With DFT (PBEsol), we obtain for PtRh5B6 (R32) ((0001)-plane biaxial strain: +0.5%) an a of 5.955 angstrom, a c-axis length of 11.87 angstrom, a mass per unit volume of 10.59 g cm⁻³, a mean nearest-neighbour (NN) spacing of 2.078 angstrom, a shortest center-to-vertex distance in the Rh coordination polyhedron of 2.187 angstrom and a longest Rh–neighbour distance in the first coordination sphere of 2.225 angstrom.